{"formula": "orthorhombic hafnia", "sg": "Pca21, #29", "case": "Li dopant on a Hf site (LiHf)", "xc": "DD-RSH-CAM", "nearest-neighbour Li–O distance, charge state +3 [Å]": 1.96}